Mg2S2SeTeZn2 (Pmm2) (1/1 superlattice) was studied in HSE06, where its formation energy equals -1.1 eV/atom. Zr8Rh2FeNi (P422) (1 + 1 superlattice) was studied in PET-OMat-S (machine-learned potential), where its formation energy equals -0.4 eV/atom.